DFT results

Formula; Symmetry; Case; Functional; Remark; Result
ordered Hg0.25Zn0.75Se; Pmn21; -; r²SCAN+rVV10; -; "zz component of the Hg electric-field-gradient tensor in its principal axis system -2.43 ×10²¹ V/m²; Hg-site field-gradient asymmetry parameter 0.12; absolute value of eQV_zz/h at the mercury nucleus 22.7 MHz; highest pure quadrupole resonance frequency of mercury 11.4 MHz"
Cs2Pb2TeS2; C2/m; -; r²SCAN shifted to the HSE06 gap+SOC; -; direct optical absorption coefficient α at λ = 589 nm 23 per μm
Cr(SO4)F; C2/c; -; r²SCAN+U; -; "√⟨u²⟩ per Cartesian component for Cr at 0 K 0.037 Å; √⟨u²⟩ per Cartesian component for S at 0 K 0.039 Å; √⟨u²⟩ per Cartesian component for O at 0 K 0.060 Å; √⟨u²⟩ per Cartesian component for F at 0 K 0.060 Å"
Nb5Ga13; Cmmm; positive charge carriers (holes); r²SCAN+SOC; The undoped crystal's own electrons and holes change the coefficient by 10 μV/K or more up to 10²¹ per cm³ at 300 K, up to 10²¹ at 600 K and up to 10²¹ at 900 K, and the second set's often at heavier doping and lower temperature too. Those values hang on the overlap, and on giving electrons and holes the same relaxation time. HSE06 gives these bands no gap; largest ratio of power factor to scattering time at 900 K 17 ×10¹⁰ W/(m K² s)
C16H20Fe4MoN4O20; I-42m; -; r²SCAN+rVV10 shifted to the HSE06 gap; -; "refractive index at 589 nm (E ⊥ c) 1.82; n_c(589 nm) 1.60"
Y3NTe3; P21/c; -; r²SCAN+SOC; -; thermoelectric power of the undoped crystal at 600 K with density-of-states scattering 1029 μV K⁻¹
SrCo3Pd4O12; Im-3; -; r²SCAN+U; -; E_hull 77 meV/atom
Ba2B10O17; P-1; -; r2SCAN; -; conduction-band polaron mass 1.4 m0
Cu2SnSe2S; Cmc21; -; r2SCAN; -; "√⟨u²⟩ per Cartesian component for Cu at 298 K 0.131 Å; √⟨u²⟩ per Cartesian component for Sn at 298 K 0.101 Å; √⟨u²⟩ per Cartesian component for Se at 298 K 0.104 Å; √⟨u²⟩ per Cartesian component for S at 298 K 0.102 Å"
Ca2TiO4; Pnma; native Ti interstitial; r²SCAN with HSE06 band edges; further charges may be stable; "zero-phonon line energy E_ZPL for capture of an electron by the defect with charge +4 3.37 eV; Franck–Condon relaxation energy on electron trapping by the +4 charge state 1.03 eV; average phonon energy for electron capture in charge state +4 69 meV; Huang–Rhys factor S (lower bound, electron capture, q = +4) 15.0; classical barrier for nonradiative electron capture in the +4 charge state 1.33 eV; peak emission energy E_em for electron capture at charge +4 (if radiative) 2.34 eV"
Sr2IO5; C2; -; r²SCAN shifted to the HSE06 gap; -; "refractive index at a wavelength of 589 nm 1.24; direct optical absorption coefficient α at λ = 589 nm 17 per μm"
film of Pnma GeS(001) on I-43d Bi4Ge3O12(100); -; -; r²SCAN+rVV10 with HSE06 band edges; this method missed its lab check; conduction band discontinuity ΔE_c (positive if higher in GeS) 0.10 eV
La6AuIn5; Immm; 197Au Mössbauer spectrum; r2SCAN; -; "Au quadrupole splitting 0.27 mm/s; zz component of the Au electric-field-gradient tensor in its principal axis system 2.52 ×10²¹ V/m²; Au-site field-gradient asymmetry parameter 0.27"
InIrSe3; R-3; -; r2SCAN; -; "absolute value of eQV_zz/h at the iridium nucleus 67.0 MHz; highest pure quadrupole resonance frequency of iridium 33.5 MHz"
Sc4Co2Pd; R-3m; -; r²SCAN+SOC; -; "magnetocrystalline anisotropy K 0.016 MJ/m³; magnetic anisotropy ΔE 0.0060 meV per magnetic atom"
monoclinic hafnia; P21/c; native O interstitial next to Hf-site Nb; PBE0; the host may rearrange around Nb_Hf–O_i(-3); transition level ε(2−/3−) measured from the VBM 5.18 eV